DFT results

| Formula | Symmetry | Case | Theory | Remark | Formation energy [eV] |
|---|---|---|---|---|---|
| ZrCuTlSe3 | Cmcm, orthorhombic | neutral point defect Va_Se (4-fold site), supercell size: 36 atoms, reference: pure elements | PET-OMat-S (machine-learned potential) | - | 2.5 |
| Ta2Pt2Se5Te3 | P3m1 | neutral Li interstitial, 36-atom cell, from the pure elements | r2SCAN+D3(BJ) | - | -1.3 |
| Sn4Au3Ba2As | P-4m2, tetragonal | neutral point defect Va_Sn (site 2 of 3), supercell size: 30 atoms, reference: pure elements | DFT-PBEsol | doubtful | 1.4 |
| Ga6PAs5 | C2, monoclinic | neutral point defect Cu_i, supercell size: 36 atoms, reference: pure elements | DFT-r2SCAN | - | 2.4 |
| Sc8SiAs3Te4 | R-3m, rhombohedral | neutral point defect Si_Te (site 2 of 2), supercell size: 32 atoms, reference: pure elements | DFT (LDA) | doubtful: it includes the strain energy of another functional's geometry | 1.9 |
| WNb2TaS8 | Imm2, orthorhombic | neutral point defect Va_Nb, supercell size: 24 atoms, reference: pure elements | r2SCAN+D3(BJ)-ATM | - | 6.1 |
| CuAg5 | P4/mmm, tetragonal | neutral point defect Va_Cu, Cu-rich limit, 24-atom supercell | DFT-HSE06 | doubtful: it includes the strain energy of another functional's geometry | 0.5 |
| Rh5Ba2Ge4 | Fmmm, orthorhombic | neutral point defect N_i, supercell size: 33 atoms, reference: pure elements | DFT-PBEsol | - | 0.5 |
| Sc6InGa | P4/mmm | neutral Ga vacancy, 32-atom cell, from the pure elements | r2SCAN+SOC | - | 3.9 |
| Cu3MoTi4 | P4/mmm, tetragonal | neutral point defect Va_Cu (next to 6 Cu and 8 Ti), supercell size: 32 atoms, reference: pure elements | DFT-r2SCAN | - | 1.2 |
| BiSO | I4/mmm | neutral S vacancy, 30-atom cell, from the pure elements | DFT-r2SCAN | - | 0.5 |
| BaNbP2O8 | C2/m | neutral O vacancy (site 1 of 3), 36-atom cell, from the pure elements | rMS-RPBEl | doubtful: it includes the strain energy of another functional's geometry | 3.9 |
| AlKRbF5 | Pmmm, orthorhombic | neutral point defect Rb_i, supercell size: 32 atoms, reference: pure elements | DFT (LDA) | doubtful: it includes the strain energy of another functional's geometry | 0.5 |
| PtLaSbO6 | P312, trigonal | neutral point defect Va_Pt, supercell size: 54 atoms, reference: pure elements | DFT-r2SCAN | - | 6.9 |
| CaAlSiN3 | P21 | neutral He interstitial, 36-atom cell, from the pure elements | SevenNet-0+D3(BJ) (machine-learned potential) | - | -0.3 |
| In4PAs2Sb | P-42m | neutral Sb-on-As antisite, 32-atom cell, from the pure elements | MACE-MPA-0+D3(BJ) (machine-learned potential) | - | 0.3 |